| Crystal | Symmetry | Case | Theory | Remark | Result |
|---|---|---|---|---|---|
| tetragonal ditungsten nitride | I4_1/amd | free-standing (101) slab, 0.75 nm thick,, 12-atomic-layer slab, W-terminated on both sides, each cut 0.94 Å above the next N/W layer, transport along [1-1-1] at 300 K | RPBE on rescaled r²SCAN geometries | not checked against measurements; functionals differ widely on its moments | ballistic conductance per width 4.46 G₀/nm; ballistic conductance per cross-sectional area 0.455 ×10¹⁵ S/m²; ratio to the bulk's ballistic conductance per area 0.557; ratio to the bulk's conductivity (at the same constant relaxation time) 0.330; share of the ballistic conductance in the majority spin channel 55 % |
| Si–Si bond scission in SiF3-SiF3 (Si cluster model) by aqueous OH⁻ | - | 3 extra explicit H2O, [etchant] = 1 M, associative pathway | ωB97M-V/C-PCM//B3LYP-D4 | this method missed its lab check | Gibbs energy barrier at 25 °C (largest rise from the reactants or any minimum reached first) 45.7 kJ/mol; log10 of the Eyring rate per bond in s⁻¹ (25 °C, 1 mol/L of etchant) 4.8 |